DFT results

We ran DFT (PBEsol) on a neutral Ag-on-Sb antisite in pyrargyrite Ag3SbS3 (R3c) (28-atom cell, from the pure elements) and found that its energy of formation is 1.74 eV.

When a neutral missing Zn atom (V_Zn) in ZnCd₃O₄ (#215) (32-atom cell, from the pure elements) is calculated with DFT (r2SCAN) (remark: doubtful), the energy of formation is 6.45 eV.

We ran DFT-LDA on a neutral missing Ni atom (V_Ni) in CdI2-type NiTe₂ (27-atom cell, Te-rich) and found that its energy of formation is 0.50 eV.

When a neutral Se-on-Te antisite defect (Se_Te) in Ga₂TeSe (#186) (32-atom cell, from the pure elements) is calculated with r2SCAN+D3(BJ), the energy of formation is -0.61 eV.

When a neutral missing O atom (V_O) (site 2 of 2) in GaAlO₃ (#155) (40-atom cell, from the pure elements) is calculated with DFT (PBEsol), the energy of formation is 6.30 eV.

When a neutral Se-on-Te antisite defect (Se_Te) in Zn₂SeTe (#115) (32-atom cell, from the pure elements) is calculated with DFT (PBE) (remark: doubtful: it includes the strain energy of another functional's geometry), the energy of formation is -0.69 eV.

When a neutral Co-on-vanadium antisite defect (Co_V) in VCoSi (#216) (24-atom cell, from the pure elements) is calculated with WC (remark: doubtful: it includes the strain energy of another functional's geometry), the energy of formation is 2.46 eV.

When neutral interstitial C (Cᵢ) in W₂C (#162) (27-atom cell, C-rich) is calculated with DFT (r2SCAN), the energy of formation is 1.40 eV.